{"formula": "Y4Rh2CuGa", "sg": "P4/mmm, no. 123", "xc": "DFT-r2SCAN", "unscreened plasma energy of free electrons [eV]": 4.87, "least unscreened plasma energy over polarisations [eV]": 4.74, "lowest plasmon [eV]": 12.18, "plasmonic quality −ε1/ε2 at 633 nm": 0.16, "sunlight absorbed by an opaque piece [%]": 42, "daylight through a 10 nm film [%]": 46}
{"formula": "Sc2MoRu3", "sg": "Cmmm, no. 65", "xc": "DFT-r2SCAN", "unscreened plasma energy of free electrons [eV]": 4.40, "least unscreened plasma energy over polarisations [eV]": 3.27, "lowest plasmon [eV]": 10.86, "sunlight absorbed by an opaque piece [%]": 40, "daylight through a 10 nm film [%]": 12, "width of hyperbolic range [eV]": 0.00}
{"formula": "Y8Pd24Al", "sg": "Pm-3m", "xc": "DFT-r2SCAN", "unscreened plasma energy of free electrons [eV]": 3.15, "lowest plasmon [eV]": 9.42, "sunlight absorbed by an opaque piece [%]": 48, "daylight through a 10 nm film [%]": 16, "mean interband ε2 from 800 to 2500 nm": 14}
{"formula": "BaPd3Sb", "sg": "Imma, no. 74", "xc": "DFT-r2SCAN", "unscreened plasma energy of free electrons [eV]": 2.76, "least unscreened plasma energy over polarisations [eV]": 2.45, "lowest plasmon [eV]": 10.76, "plasmonic quality −ε1/ε2 at 633 nm": 0.03, "sunlight absorbed by an opaque piece [%]": 50, "daylight through a 10 nm film [%]": 32}
{"formula": "BaPd6Al12", "sg": "R-3m", "xc": "DFT-r2SCAN", "unscreened plasma energy of free electrons [eV]": 2.38, "least unscreened plasma energy over polarisations [eV]": 2.08, "lowest plasmon [eV]": 13.87, "plasmonic quality −ε1/ε2 at 633 nm": 0.03, "sunlight absorbed by an opaque piece [%]": 39, "daylight through a 10 nm film [%]": 17}
{"formula": "Ca2Ag5Zn4", "sg": "Immm, no. 71", "xc": "DFT-r2SCAN", "unscreened plasma energy of free electrons [eV]": 5.37, "least unscreened plasma energy over polarisations [eV]": 4.22, "lowest plasmon [eV]": 9.20, "plasmonic quality −ε1/ε2 at 633 nm": 1.3, "sunlight absorbed by an opaque piece [%]": 24, "daylight through a 10 nm film [%]": 35}
{"formula": "Y2FeB6", "sg": "Pbam, no. 55", "xc": "DFT-r2SCAN", "unscreened plasma energy of free electrons [eV]": 1.57, "least unscreened plasma energy over polarisations [eV]": 1.41, "lowest plasmon [eV]": 19.29, "sunlight absorbed by an opaque piece [%]": 53, "daylight through a 10 nm film [%]": 26, "width of hyperbolic range [eV]": 0.00}
{"formula": "BaZn2Ga2", "sg": "I4/mmm, no. 139", "xc": "DFT-r2SCAN", "unscreened plasma energy of free electrons [eV]": 5.42, "lowest plasmon [eV]": 11.49, "sunlight absorbed by an opaque piece [%]": 41, "daylight through a 10 nm film [%]": 22, "width of hyperbolic range [eV]": 0.00, "mean interband ε2 from 800 to 2500 nm": 20}
{"formula": "YNiGe2", "sg": "Immm, no. 71", "xc": "DFT-r2SCAN", "unscreened plasma energy of free electrons [eV]": 3.97, "least unscreened plasma energy over polarisations [eV]": 2.87, "lowest plasmon [eV]": 16.53, "sunlight absorbed by an opaque piece [%]": 46, "daylight through a 10 nm film [%]": 24, "width of hyperbolic range [eV]": 0.00}
{"formula": "BaRh2P2", "sg": "I4/mmm, no. 139", "xc": "DFT-r2SCAN", "unscreened plasma energy of free electrons [eV]": 4.21, "least unscreened plasma energy over polarisations [eV]": 3.66, "lowest plasmon [eV]": 11.36, "sunlight absorbed by an opaque piece [%]": 53, "daylight through a 10 nm film [%]": 42, "width of hyperbolic range [eV]": 0.00}
{"formula": "GdAu2Si2", "sg": "I4/mmm, no. 139", "xc": "DFT-r2SCAN", "unscreened plasma energy of free electrons [eV]": 4.61, "least unscreened plasma energy over polarisations [eV]": 4.32, "lowest plasmon [eV]": 15.34, "sunlight absorbed by an opaque piece [%]": 45, "daylight through a 10 nm film [%]": 23, "width of hyperbolic range [eV]": 0.00}
{"formula": "AgAuTe2", "sg": "P4/mmm, no. 123", "xc": "DFT-r2SCAN", "unscreened plasma energy of free electrons [eV]": 7.56, "least unscreened plasma energy over polarisations [eV]": 7.50, "lowest plasmon [eV]": 6.99, "plasmonic quality −ε1/ε2 at 633 nm": 0.89, "sunlight absorbed by an opaque piece [%]": 27, "daylight through a 10 nm film [%]": 43}
{"formula": "Sc6Si2AsSe3", "sg": "C2/m, no. 12", "xc": "DFT-r2SCAN", "unscreened plasma energy of free electrons [eV]": 3.29, "least unscreened plasma energy over polarisations [eV]": 3.09, "lowest plasmon [eV]": 17.58, "sunlight absorbed by an opaque piece [%]": 59, "daylight through a 10 nm film [%]": 38, "width of hyperbolic range [eV]": 0.00}
{"formula": "ZrTiZnIn", "sg": "P4mm, no. 99", "xc": "DFT-r2SCAN", "unscreened plasma energy of free electrons [eV]": 3.69, "least unscreened plasma energy over polarisations [eV]": 2.51, "lowest plasmon [eV]": 14.39, "sunlight absorbed by an opaque piece [%]": 45, "daylight through a 10 nm film [%]": 28, "width of hyperbolic range [eV]": 0.00}
{"formula": "NbB3", "sg": "C2/c, no. 15", "xc": "DFT-r2SCAN", "unscreened plasma energy of free electrons [eV]": 4.83, "least unscreened plasma energy over polarisations [eV]": 4.16, "plasmonic quality −ε1/ε2 at 633 nm": 0.17, "sunlight absorbed by an opaque piece [%]": 38, "daylight through a 10 nm film [%]": 25, "width of hyperbolic range [eV]": 0.00}
{"formula": "Ta5VFe4", "sg": "P4/mmm, no. 123", "xc": "DFT-r2SCAN", "unscreened plasma energy of free electrons [eV]": 3.94, "least unscreened plasma energy over polarisations [eV]": 2.73, "lowest plasmon [eV]": 21.26, "sunlight absorbed by an opaque piece [%]": 41, "daylight through a 10 nm film [%]": 18, "width of hyperbolic range [eV]": 0.00}
{"formula": "La3In2Al4", "sg": "C2/m, no. 12", "xc": "DFT-r2SCAN", "unscreened plasma energy of free electrons [eV]": 3.45, "least unscreened plasma energy over polarisations [eV]": 2.96, "lowest plasmon [eV]": 12.18, "sunlight absorbed by an opaque piece [%]": 50, "daylight through a 10 nm film [%]": 29, "width of hyperbolic range [eV]": 0.00}
{"formula": "Ta5Ga2Ge", "sg": "I4/mcm", "xc": "DFT-r2SCAN", "unscreened plasma energy of free electrons [eV]": 3.29, "least unscreened plasma energy over polarisations [eV]": 3.24, "lowest plasmon [eV]": 20.27, "sunlight absorbed by an opaque piece [%]": 46, "daylight through a 10 nm film [%]": 25, "width of hyperbolic range [eV]": 0.00}
{"formula": "ErS", "sg": "Fm-3m", "xc": "DFT-r2SCAN", "unscreened plasma energy of free electrons [eV]": 7.28, "lowest plasmon [eV]": 3.22, "width of clear window above plasmon [eV]": 0.00, "plasmonic quality −ε1/ε2 at 633 nm": 4.8, "sunlight absorbed by an opaque piece [%]": 18, "daylight through a 10 nm film [%]": 74}
{"formula": "CuAu", "sg": "Pm-3m, no. 221", "xc": "DFT-r2SCAN", "unscreened plasma energy of free electrons [eV]": 9.02, "plasmonic quality −ε1/ε2 at 633 nm": 1.9, "sunlight absorbed by an opaque piece [%]": 19, "daylight through a 10 nm film [%]": 45, "mean interband ε2 from 800 to 2500 nm": 3.5}
{"formula": "Sc4NS", "sg": "C2/m, no. 12", "xc": "DFT-r2SCAN", "unscreened plasma energy of free electrons [eV]": 1.63, "least unscreened plasma energy over polarisations [eV]": 0.64, "lowest plasmon [eV]": 14.24, "plasmonic quality −ε1/ε2 at 633 nm": 0.13, "sunlight absorbed by an opaque piece [%]": 50, "daylight through a 10 nm film [%]": 39}
{"formula": "BaNi2As4", "sg": "I4/mmm, no. 139", "xc": "DFT-r2SCAN", "unscreened plasma energy of free electrons [eV]": 3.18, "least unscreened plasma energy over polarisations [eV]": 2.85, "lowest plasmon [eV]": 13.62, "plasmonic quality −ε1/ε2 at 633 nm": 0.20, "sunlight absorbed by an opaque piece [%]": 49, "daylight through a 10 nm film [%]": 34}
{"formula": "monoclinic V6C5", "sg": "C2/m, no. 12", "xc": "DFT-r2SCAN", "unscreened plasma energy of free electrons [eV]": 3.23, "least unscreened plasma energy over polarisations [eV]": 2.99, "lowest plasmon [eV]": 12.55, "plasmonic quality −ε1/ε2 at 633 nm": 0.05, "sunlight absorbed by an opaque piece [%]": 42, "daylight through a 10 nm film [%]": 25}
{"formula": "Ta2Nb5Al", "sg": "I4/mmm", "xc": "DFT-r2SCAN", "unscreened plasma energy of free electrons [eV]": 4.64, "least unscreened plasma energy over polarisations [eV]": 3.93, "lowest plasmon [eV]": 20.74, "plasmonic quality −ε1/ε2 at 633 nm": 0.67, "sunlight absorbed by an opaque piece [%]": 33, "daylight through a 10 nm film [%]": 25}
{"formula": "Sr2ZnSn3", "sg": "Cm, no. 8", "xc": "DFT-r2SCAN", "unscreened plasma energy of free electrons [eV]": 1.96, "least unscreened plasma energy over polarisations [eV]": 1.46, "lowest plasmon [eV]": 11.48, "sunlight absorbed by an opaque piece [%]": 52, "daylight through a 10 nm film [%]": 23, "width of hyperbolic range [eV]": 0.00}
{"formula": "La3Pd2PtIn3", "sg": "P-62m, no. 189", "xc": "DFT-r2SCAN", "unscreened plasma energy of free electrons [eV]": 3.16, "least unscreened plasma energy over polarisations [eV]": 2.75, "lowest plasmon [eV]": 11.77, "sunlight absorbed by an opaque piece [%]": 45, "daylight through a 10 nm film [%]": 27, "width of hyperbolic range [eV]": 0.00}
{"formula": "LaMg3Ag2", "sg": "C2/m, no. 12", "xc": "DFT-r2SCAN", "unscreened plasma energy of free electrons [eV]": 3.81, "least unscreened plasma energy over polarisations [eV]": 3.08, "lowest plasmon [eV]": 10.41, "plasmonic quality −ε1/ε2 at 633 nm": 0.80, "sunlight absorbed by an opaque piece [%]": 29, "daylight through a 10 nm film [%]": 33}
{"formula": "Ti4TaAl3", "sg": "P4/mmm, no. 123", "xc": "DFT-r2SCAN", "unscreened plasma energy of free electrons [eV]": 2.52, "least unscreened plasma energy over polarisations [eV]": 1.74, "lowest plasmon [eV]": 17.08, "sunlight absorbed by an opaque piece [%]": 40, "daylight through a 10 nm film [%]": 20, "width of hyperbolic range [eV]": 0.00}
{"formula": "ordered LaSn2.5Ge0.5", "sg": "I4mm, no. 107", "xc": "DFT-r2SCAN", "unscreened plasma energy of free electrons [eV]": 3.68, "least unscreened plasma energy over polarisations [eV]": 3.06, "lowest plasmon [eV]": 13.60, "plasmonic quality −ε1/ε2 at 633 nm": 0.46, "sunlight absorbed by an opaque piece [%]": 28, "daylight through a 10 nm film [%]": 18}
{"formula": "Ag6AuSn", "sg": "P-6m2", "xc": "DFT-r2SCAN", "unscreened plasma energy of free electrons [eV]": 5.74, "least unscreened plasma energy over polarisations [eV]": 5.24, "plasmonic quality −ε1/ε2 at 633 nm": 1.5, "sunlight absorbed by an opaque piece [%]": 20, "daylight through a 10 nm film [%]": 31, "width of hyperbolic range [eV]": 0.00}
{"formula": "Mg2RhSi2", "sg": "P4/mbm, no. 127", "xc": "DFT-r2SCAN", "unscreened plasma energy of free electrons [eV]": 3.90, "least unscreened plasma energy over polarisations [eV]": 3.38, "lowest plasmon [eV]": 16.40, "sunlight absorbed by an opaque piece [%]": 52, "daylight through a 10 nm film [%]": 27, "width of hyperbolic range [eV]": 0.00}
{"formula": "Au2Zn3Al", "sg": "Cmcm, no. 63", "xc": "DFT-r2SCAN", "unscreened plasma energy of free electrons [eV]": 5.40, "least unscreened plasma energy over polarisations [eV]": 3.99, "lowest plasmon [eV]": 12.57, "plasmonic quality −ε1/ε2 at 633 nm": 0.08, "sunlight absorbed by an opaque piece [%]": 37, "daylight through a 10 nm film [%]": 24}